Task: estimate the r2SCAN+D3(BJ)-ATM result for the (101) Sr2PdIn2Sn4 surface (I4/mmm, #139) (5.7 Å film).
Answer: computed band gap 0.00 eV

Q: What does HSE06 give for the (11-20) CaNbO3 surface (R3c, #161) (8.3 Å film)?
A: The computed band gap is 0.00 eV.

Task: estimate the r2SCAN result for the (100) BeAs2 surface (P21/c, #14) (8.4 Å film).
Answer: computed band gap 1.30 eV

Task: estimate the r2SCAN+SOC result for the (001) surface of ε1-Cu3Ge (Pmmn) (9.0 Å film).
Answer: computed band gap 0.00 eV

Q: What does HSEsol give for HfZrS3Se (C2/m)?
A: The computed band gap is 1.40 eV.

Q: What does PBEsol give for the (001) YAgSe2 surface (P212121, #19) (6.8 Å film)?
A: The computed band gap is 1.88 eV.

Q: What does HSE06 give for the (11-20) Co4PdNi surface (P3m1, #156) (5.1 Å film)?
A: The computed band gap is 0.00 eV.

Q: What does r2SCAN give for a (100)-oriented slab of dihafnium silicide (about 10 Å thick, with Zr for the outermost Hf)?
A: The computed band gap is 0.00 eV.

Q: What does HISS give for the (110) Pt5Au surface (P4/mmm, #123) (3.9 Å film)?
A: The computed band gap is 0.00 eV.

Q: What does PBEsol+D3(BJ) give for BeZnTe2 (Pmc21)?
A: The computed band gap is 1.52 eV.

Q: What does r2SCAN+D3(BJ) give for a two-dimensional structure of Hf2ZrSe4Te2 (Cm, #8) (2 layers)?
A: The computed band gap is 0.21 eV.

Q: What does HSE06 give for Rb2MoO2S2 (C2/c, #15)?
A: The computed band gap is 3.23 eV.